RPBE ΔSCF on r2SCAN+rVV10 geometries run on adsorbate-free Co(0001), surface Co atom (bonded to 9 Co, and to N and 2 Si of the adsorbate; level with the adsorbate-free surface's top heavy atom) beside intact adsorbed trisilylamine, θ = 1.19 nm⁻² (remark: its lab check passed, but had no case like this; at best metastable, as a reacted form is lower; about the mean of a spin-split line) finished: Co 2p3/2 binding energy shift relative to the substrate peak = -0.08 eV